amorphous In-Zn oxide (In:Zn = 1:5), O atom (bonded to 2 In and 2 Zn; 2.99 Å from the defect) at interstitial H (charge +1; as a hydroxyl; nearest metals Zn at 2.3 Å, Zn at 2.4 Å, Zn at 2.5 Å, Zn at 2.6 Å and Zn at 3.1 Å) / r²SCAN (remark: not checked against measurements; a learned potential made the glass; without the cell's charged background, about 0.2 eV higher per unit of positive charge; with the core hole its sign may differ) / initial-state O 1s binding-energy shift (relative to its element's mean in the defect-free film): 0.15 eV / initial-state O 1s binding-energy shift (relative to the same atom without the defect): -0.04 eV
a-InGaZnO4 (6.9 OH/nm²), band of the symmetric Si-Cl stretch of Cl bonded to Si (the 2nd highest in wavenumber of 3 such; one mode per cell) at the reacting site after the step O-H* + Si2Cl6 → O-Si(SiCl3)Cl2* + HCl (SiCl3 = trichlorosilyl), slab model with a cell area of 1.2 nm² / r2SCAN+rVV10 (remark: not checked against measurements; one small patch, and a learned potential made the glass; the product may have lower forms) / infrared intensity (per cell, field normal to the surface): 15 km/mol
clean (0001) surface of cobalt, surface Co atom (bonded to 9 Co, and to F of the adsorbate; 0.1 Å above the adsorbate-free surface's top heavy atom; one of 3 alike) beside adsorbed atomic F, adsorbed at an areal density of 1.19/nm² / PBEsol ΔSCF on r2SCAN+rVV10 geometries (remark: its lab check passed, but had no case like this; about the mean of a spin-split line) / core-level Co 2p3/2 binding-energy shift (relative to the substrate's own line): -0.20 eV
Ni at the (11-24)[1-100] symmetric tilt grain boundary in hcp Ru, most stable interstitial site, one solute atom per 0.65 nm² / r²SCAN (remark: this method missed its lab check) / segregation energy from a substitutional site in bulk Ru (negative if bound): -0.12 eV
the reaction HCHO* → CH2* + O* on Rh(111) precovered with 3.0 CH2CHCH2 per nm², 1.01 nm² cell / RPBE//rev-vdW-DF2 (remark: not checked against measurements) / reaction energy (each species adsorbed separately): 0.00 eV
Ge(001)-2x1:H, reaction SiH2Cl2(g) + H* → SiHCl2* + H2(g) (exchange with a surface group; the two bonds swap partners) at a surface Sn atom next to Ge, 2.56 nm² simulation cell / ωB97M-V//r2SCAN+rVV10 (remark: not checked against measurements; a lower path may exist) / activation barrier (from the adsorbed state): 2.49 eV / transition-state energy (relative to the separated reactants): 2.15 eV / reverse barrier (from the adsorbed products): 2.63 eV / overall barrier (largest rise from any state to a later one, desorption included): 2.49 eV
SiBr3N(CH3)2* dissociation to N(CH3)2* and SiBr3* on the Si termination of ZrSi2(021) (c < a < b setting) / RPBE//rev-vdW-DF2 (remark: not checked against measurements) / reaction energy (each species adsorbed separately): -0.94 eV
an O vacancy with added H near the interface of amorphous ZrO2 on amorphous Al2O3, 0.1 Å into the amorphous Al2O3 from interface 1 / TASK (remark: one site in one model; shallow levels aren't counted; the passivant doesn't stay bonded at the defect; the defect moves or rebonds away from this site; includes a wider rearrangement of the stack) / stable charge with the Fermi level at the VBM of amorphous ZrO2: 3 e / stable charge with the Fermi level at the CBM of amorphous ZrO2: -1 e